Computed values

Nb1 O4 V1 [Pmn21, #31], +2.25% uniaxial strain parallel to [010]
functional: PBEsol
maximum distance from Nb to its first-shell neighbors: 2.174 Å
mean lateral strain ε_lat: -0.884 %

Hf2 Nb1 O8 Zr1 [Pmm2, #25], -0.8% biaxial strain parallel to (001)
functional: PBEsol
maximum distance from Nb to its first-shell neighbors: 2.034 Å
strain along the (001) plane normal: 0.394 %

Mo1 Nb1 [Cmmm, #65], +1.5% biaxial strain parallel to (100)
functional: PBEsol
maximum distance from Nb to its first-shell neighbors: 2.797 Å
strain along the (100) plane normal: -1.117 %

K2 Nb1 O6 Ta1 [Amm2, #38], -1.5% biaxial strain parallel to (001)
functional: PBEsol
maximum distance from Nb to its first-shell neighbors: 2.205 Å
strain along the (001) plane normal: 1.577 %

Co1 Cu1 Nb1 [Imma, #74]
functional: r²SCAN
maximum distance from Nb to its first-shell neighbors: 2.977 Å

N3 Nb5 V1 [Cm, #8], +1.5% biaxial strain parallel to (001)
functional: PBE
maximum distance from Nb to its first-shell neighbors: 2.222 Å
strain along the (001) plane normal: -1.242 %

As1 Nb1 P1 Ta1 [Imm2, #44]
functional: PBEsol
maximum distance from Nb to its first-shell neighbors: 2.585 Å

Nb1 V1 [Cmmm, #65], -1.2% biaxial strain parallel to (010)
functional: PBE
maximum distance from Nb to its first-shell neighbors: 3.170 Å
strain along the (010) plane normal: 1.452 %

Hf1 Nb1 O8 Ta2 [Imm2, #44]
functional: r²SCAN
maximum distance from Nb to its first-shell neighbors: 2.172 Å

NbO2 [C2/m]
functional: r²SCAN
maximum distance from Nb to its first-shell neighbors: 2.533 Å

TaNb3P4 [C2], +2.25% uniaxial strain along [100]
functional: r²SCAN
maximum distance from Nb to its first-shell neighbors: 2.587 Å
mean lateral strain ε_lat: -0.470 %

NbWO4 [Cmmm], +1.6% uniaxial strain along [010]
functional: PBEsol
maximum distance from Nb to its first-shell neighbors: 2.062 Å
mean lateral strain ε_lat: -0.278 %